Crystal, Symmetry, System, measured, Theory, Remark, Result
RbGaSe2(010), #15, -, -, r2SCAN+rVV10, -, surface energy σ 0.19 J/m2
Bi2Ge2O7, Fd-3m, (331) surface, -, DFT-r2SCAN, may be polar, surface energy σ 0.72 J/m2
KCu2Si2, I4/mmm, (103) surface, -, DFT-r2SCAN, -, WF 2.78 eV
WPN(10-10), #186, -, -, DFT-r2SCAN, -, surface energy σ 2.42 J/m2
Al(TeO3)(OH), #11, (001) facet, -, r2SCAN+D4, -, surface energy σ 0.36 J/m2
Cs4Na3CaSbTe3(001), #12, -, -, r2SCAN+D3, -, depth of the valence band maximum below the vacuum level in semilocal DFT 2.19 eV; semilocal EA 0.31 eV
KCu3Ni3Ga(P2O7)4, #3, -, -, r2SCAN+U, -, E_form -2.10 eV per atom
chalcopyrite BeGeAs2(110), -, -, -, DFT-r2SCAN, -, valence band maximum below the vacuum level 5.26 eV
MoIr, P4/mmm, -, -, r2SCAN with the RPA's correction, -, mean energy of a vacancy set including the random-phase approximation correction 3.41 eV
CsScIr5Ge2, #123, -, -, DFT-r2SCAN, -, atomic volume 20.3 Å³/atom
Cu2NS4, #10, "scheme: MBD-FI, parts: layers", -, "HSE06+MBD-FI (on r2SCAN+rVV10's structures, with its gain from restacking)", -, HSE06+MBD-FI exfoliation energy 6.6 meV/Å²
Ni2Tl2Ga, #164, -, -, DFT-r2SCAN, -, density ρ 10.07 g/cm³; E_coh 3.21 eV per atom; N(E_F) 0.499 per eV per atom
LuMg2SbO6, R-3, -, -, DFT-r2SCAN, -, density ρ 6.03 g/cm³; energy above the lowest-energy combination of other phases 34 meV atom⁻¹; E_coh 5.46 eV per atom
Gd4Si3, #220, -, -, r2SCAN+rVV10, -, E_form -0.76 eV per atom
Zr5ZnSb2, #63, -, -, r2SCAN+rVV10, -, total magnetic moment per atom 0.00 Bohr magnetons per atom
spinel CaY2S4, -, -, -, DFT-HSE06, -, computed energy gap 3.53 eV
MgPdTe, #216, -, -, DFT-r2SCAN, -, total magnetic moment per atom 0.00 Bohr magnetons per atom
Sc3Ti3N5(010), #47, -, -, DFT-r2SCAN, -, surface energy σ 1.42 J/m2
Sc4C2SCl, #166, -, -, DFT-r2SCAN, -, bulk modulus B_0 108 GPa
β-PtO2(120), -, -, -, DFT-r2SCAN, -, surface energy σ 1.73 J/m2
SrO2, #139, -, -, DFT-HSE06, -, computed E_g (direct) 4.68 eV; computed SOC-corrected band gap 4.66 eV
rock-salt LaO, #225, -, "band gap 0 eV (NaCl type, metallic, no gap)", DFT-r2SCAN, -, computed energy gap 0.00 eV
AgCu2AsS4, #31, -, -, HSE06+D3, -, atomic volume 18.9 Å³/atom
La2Tl, Pnma, (010) surface, -, DFT-r2SCAN, -, adsorption energy of intact CH4 (r²SCAN) -0.20 eV
MgO, Fm-3m, -, -, r2SCAN+rVV10, -, total magnetic moment per atom 0.00 Bohr magnetons per atom
NbNi2Pd, P21/m, "(001) surface, slab: large", -, "BEEF-vdW, on RPBE's structures", -, energy of adsorption E_ad of carbon at the BEEF-vdW level 3.21 eV; energy of adsorption E_ad of oxygen at the BEEF-vdW level -0.87 eV; E_ads(C) − E_ads(O) (BEEF-vdW) 4.08 eV
RhCuGa2, Cmme, (110) surface, -, RPBE, "on (110), nearest to Rh", "activation barrier E_a for dissociating gaseous H2 on the surface, calculated with the RPBE functional 0.25 eV"
Na2Si6O13, P21, -, -, DFT-r2SCAN, -, density ρ 2.37 g/cm³; energy above the lowest-energy combination of other phases 8 meV atom⁻¹; E_coh 6.08 eV per atom
BaReSbO7, #148, -, -, DFT-r2SCAN, -, modulus of elasticity in shear 27 GPa; modulus of elasticity in tension 73 GPa
TiV2O7, #12, -, -, DFT-r2SCAN, -, density ρ 3.65 g/cm³; energy above the lowest-energy combination of other phases 59 meV atom⁻¹; E_coh 6.08 eV per atom
LaIn5(BO3)6, #147, -, -, DFT-r2SCAN, -, total magnetic moment per atom 0.00 Bohr magnetons per atom
TiSn2O6, #136, -, -, "a calculation of effective masses (r2SCAN on HSE06's structure, without spin-orbit coupling)", -, absolute CBM offset between spin channels 0.00 eV; energy separation to the next conduction band at the CBM 1.05 eV; minimum VB1–VB2 splitting over states near the VBM 0.33 eV; hole effective mass in the lightest direction 1.51 mₑ; hole effective mass in the heaviest direction 1.95 mₑ; abs(E_v↑ − E_v↓) 0.00 eV